| compound | space group | system | theory | remark | result |
|---|---|---|---|---|---|
| MoO2(HCl)N adsorbed on Mo/N-terminated β-Mo2N(001) | - | - | rev-vdW-DF2 | this method missed its lab check; some starts fell apart, so it may be short-lived | E_f [Mo(s)/HCl(g)/NH3(g)/H2O(g)/H2(g) references] -2.30 eV |
| layer of CH3 adsorbed on the silicon-terminated (10-11) face of hexagonal-phase MoSi2 | - | supercell area of 1.07 nm² | RPBE//rev-vdW-DF2 | not checked against measurements; the surface itself rearranges; at best metastable in rev-vdW-DF2; may be far too high, as forms that rebuild the surface were set aside | mean adsorption energy per adsorbate at 13.1 per nm² (negative values mean binding) -0.93 eV |
| beta-gallium oxide | - | Vac(Ga)–N(O), charge +4, at a 4-fold site of Ga and a 4-fold site of O, C1 but nearly Cs symmetry, local vibrational mode: the highest of 3, mainly a stretch of O-N | HSE06 at r²SCAN's lattice | its lab check passed, but had no case like this | vibrational frequency in the harmonic approximation 1496 cm^-1 |
| rutile TiO2/SnO2 (101) superlattice | - | monoclinic Pc, 1:1 cation planes per period, zero-stress geometry, ideal rutile frame | r²SCAN+rVV10 | not checked against measurements; the cell is polar, so this may be a frozen ferroelectric's response; undoped rutile TiO2 comes out much too soft | formal-charge ionic polarization 11.4 μC/cm2 |
| P42/nmc-phase ZrO2 whose cation sites are 6.25% Sc and whose O sites are 1.56% vacant, the vacancies compensating the dopant | - | epitaxially strained to the (111) plane of the polar phase at +3% biaxial strain, in its own lowest-energy orientation, single Zr30Sc2O63 SQS | r²SCAN+rVV10 | this method missed its lab check; the tetragonal cell is distorted, and is tetragonal only on average | one third of the trace of the static dielectric tensor at fixed strain 32.6; static ε^S33 in the film frame, fourfold axis at ~55° to the film normal 23.9; smallest eigenvalue of the static εr tensor at zero strain change 19.8; intermediate principal low-frequency dielectric constant at constant strain, ionic plus electronic 27.6; highest principal component of the static clamped-strain permittivity 50.4 |
| the Lu vacancy on Lu-terminated CrB-type LuSi(010) | - | ideal cut, lowest-energy termination | r²SCAN | not checked against measurements; uses lower magnetic states in which it wasn't relaxed; this ideal face wouldn't be stable in equilibrium | Vineyard frequency prefactor, hop along [001] 20 THz; magnitude of the imaginary phonon frequency at the diffusion saddle point, along [001] 1.7 THz |
| NiAl (nickel monoaluminide) | Pm-3m | tantalum diffusion via vacancies, substituting for Al, as a complex with a vacant Al site | PBEsol on r²SCAN geometries | not checked against measurements | solute–vacancy binding enthalpy at 0 K (positive when the pair is bound) 0.34 eV |
| 4H-silicon carbide | P63mc | F(i)–P(Si), ground-state configuration in each charge state | HSE | the pair may not be bound; not checked against measurements | V_rel (q = +2, EF = VBM) 7.6 Å³; defect relaxation volume in charge state +2 at EF = E_CBM 8.3 Å³; biaxial strain coefficient of the formation energy ((001) plane, tensile strain positive) in charge state +2, Fermi energy at the valence-band maximum -64 meV/%; lowest slope of formation energy vs. tensile strain among defect orientations, uniaxial stress along [100], charge +2, Fermi level at the valence band maximum -27 meV/%; maximum strain derivative of the defect formation energy over orientations, uniaxial tension along [100], charge state +2, Fermi level at the VBM -24 meV/% |
| the reaction Ir(EtCp)(chd)* → Ir(cyclo[C(CHCH3)CHCHCHCH])(chd)* + H* on Ir(111) precovered with 7.4 O per nm² | - | 1.61 nm² cell, chd: 1,3-cyclohexadiene | harmonic transition-state theory on RPBE//rev-vdW-DF2 | the barrier may be too high, as the path starts above the reactants' lowest state; any barrier to entering the layer is left out; may be too fast, as any rise to the separated fragments isn't counted | log10 of the reactive sticking probability at 300 °C, assuming no blocking by the layer -21.1 |
| a free-standing (101) film of 3 cation layers cut from non-polar orthorhombic (Pbcn) Hf0.5Zr0.5O2 | - | indexed on a 4.9 × 5.7 × 5.2 Å cell, Hf and Zr in alternate planes, bare | r²SCAN+rVV10 | this method missed its lab check; the film left that phase as it relaxed, and what it became depends on the search | Δd_1,2/d_bulk (cation layers counted from the higher-vacuum-level face) -35.5 %; Δd_2,3/d_bulk (cation layers counted from the higher-vacuum-level face) 22.9 % |
| the gas-phase reaction CH3Cl → CH3 + Cl | - | - | ωB97M(2)//PBE0-D3(BJ) | - | reaction enthalpy for bond cleavage at 298 K 351.2 kJ/mol |
| clean (010) face of orthorhombic NiSi (Pnma, shortest axis b) | - | I atom (bonded to Si of the surface) of reacted HI (split into I (on Si) and H (on Si)), surface coverage 0.89 nm⁻² | RPBE ΔSCF on r²SCAN+rVV10 geometries | not checked against measurements; the thin slab distorts; the surface is metastable, as it has a lower form; other products may be lower | chemical shift of the iodine 3d5/2 binding energy relative to iodine bonded to hydrogen in HI vapour, corrected by adding the work function of the adsorbate-free surface -3.76 eV |
| isolated system of one neutral manganese atom and one neutral mercury atom | - | CM-frame energies, classical scattering off the repulsive wall of the lowest electronic state found | scalar-relativistic r²SCAN | not checked against measurements | momentum-transfer cross section at 100 eV 4.66 Å²; momentum-transfer cross section at 300 eV 2.87 Å²; momentum-transfer cross section at 1000 eV 1.61 Å²; momentum-transfer cross section at 3000 eV 0.890 Å² |
| one Ne atom on free-standing graphene with a six-atom hole (one ring) | - | - | rev-vdW-DF2 on r²SCAN+rVV10 geometries | r2SCAN+rVV10 missed its lab check on the few such cases measured | adsorption energy E_ads in the physisorbed state (negative when bound) -0.038 eV |
| amorphous InGaZnO4 cooled from the melt at 270 K/ps | - | O atom (neighbours In at 2.12 Å (which has 4 O), In at 2.18 Å (5 O), In at 2.27 Å (5 O); 2.49 Å from the defect) with the most spin in its sphere at an O vacancy (charge +1; the missing O was bonded to 3 In and 1 Ga; nearest metals In at 1.5 Å, In at 2.1 Å, In at 2.4 Å, Ga at 2.8 Å and In at 3.6 Å) | LAK on r²SCAN geometries | not checked against measurements; a learned potential made the glass; this form is never the stable one in HSE06 | isotropic ¹⁷O hyperfine constant a_iso -99.0 MHz; ¹⁷O hyperfine tensor eigenvalue closest to zero -73.0 MHz; ¹⁷O HFC tensor principal value of intermediate magnitude -74.0 MHz; ¹⁷O hyperfine principal value (largest in magnitude) -152 MHz |
| SiO2 (amorphous) | - | reaction Si-O + HBr → Si-Br + H-O of one molecule with one Si-O bond, at a typical Si–O–Si linkage of 165°, breaking bond 1.6 Å, target Si bonded to 4 O, leaving O to 2 Si | PBE0-D3(BJ) on r²SCAN+rVV10 geometries | not checked against measurements; a learned potential made the glass | pre-reactive complex energy relative to the separated reactants (free molecule and empty glass) -0.46 eV |
| Ba-doped polar orthorhombic HfO2 (Pca2₁) with Ba on 3.12% of cation sites and charge-compensating vacancies on 1.56% of O sites | - | epitaxially strained to the (001) plane of the polar phase at +3% biaxial strain, in its own lowest-energy orientation, single Hf31BaO63 SQS | LDA | not checked against measurements | energy difference from the polar Pca2_1 film, E − E_film(Pca2_1) -27.1 meV per formula unit |
| Si (silicon) | - | Ca(Si) defect | DD-RSH-CAM | - | maximum stable charge state 1 e |
| Si3N4 (amorphous) | - | reaction Si-N + H2S → Si-SH + H-N of one molecule with one Si-N bond, reaction product for a single bond of length 1.78 Å selected for low TS energy, target Si bound to 4 N, departing N bound to 3 Si at 116° and 125° from the bond | r²SCAN+rVV10 | a learned potential made the glass; other bonds change too; the molecule splits at another bond first; the attacked bond doesn't fully break | Bader charge on Si at the site of attack 2.99 e; Bader charge on the leaving N atom -1.95 e; Bader charge of the sulfur from the molecule -0.74 e; transferred-H Bader charge 0.41 e |
| BCl3 adsorbed on bare W(110) | - | coverage 0.88 per nm², intact | rev-vdW-DF2 | the same calculation in r2SCAN+rVV10 missed its lab check; at best metastable, as a reacted form is lower in r2SCAN+rVV10 | adsorbate binding energy Eb (more negative = stronger binding) -2.10 eV |
| polar orthorhombic (Pca21) Hf0.5Zr0.5O2 with Sc on 6.25% of the cation sites and F on 3.12% of the anion sites | - | stress-free, one quasi-random Hf15Zr15Sc2O62F2 cell, single domain, axis 1 the long one and 3 along the polarization as counted from fluorite | HSE | not checked against measurements | elastic stiffness coefficient c44 (Voigt notation) 92 GPa; elastic stiffness coefficient c55 (Voigt notation) 85 GPa; elastic stiffness coefficient c66 (Voigt notation) 124 GPa |
| the gas-phase silylation ZrCl4 + SiH2Cl2 → Zr(SiHCl2)Cl3 + HCl | - | - | PW6B95-D3(BJ)//ωB97X-D3(BJ) | not checked against measurements | molar reaction enthalpy ΔrH at T = 298 K 182.1 kJ/mol |
| Al(110) + 4.4 F/nm² (adsorbed on the bare surface) | - | 0.90 nm² supercell | r²SCAN+rVV10 | a rebuilt layer, which a real surface needn't reach; from a provisional projection | ⟨ICOHP⟩ of F–Al bonds for an added F atom bound to 2 Al with at least one of them over 0.6 Å higher than itself -4.83 eV; mean ICOBI bond order of F–Al bonds for an added F atom bound to 2 Al with at least one of them over 0.6 Å higher than itself 0.37 |
| amorphous Si2N2O surface carrying 1.7 × 10¹⁴ NH2, 3.4 × 10¹⁴ OH and 3.4 × 10¹⁴ NH per cm² | - | band of the O-H stretch of OH bonded to Si (the lower in wavenumber of 2 such; one mode per cell), 1.2 nm² surface cell | rev-vdW-DF2 | not checked against measurements; one small patch, and a learned potential made the glass | per-cell infrared absorption intensity for light polarized normal to the surface 14 km/mol |